First-principles data

tantalum tetratelluride (space group P4/mcc) (-2.4% equibiaxial strain in (001)) was studied in DFT (PBEsol) (remark: doubtful), where its strain-induced change in total energy equals 11.89 meV/atom.
Within DFT (PBE), Ti₆BSi₂ (space group P6̄2m) (+2% equibiaxial strain in (0001)) is found to have a density of states within about 0.2 eV of the Fermi energy of 0.642 states/eV per atom, a strain-induced change in total energy of 10.06 meV/atom and a half-trace of the in-plane stress tensor (compression negative) of 5.487 GPa.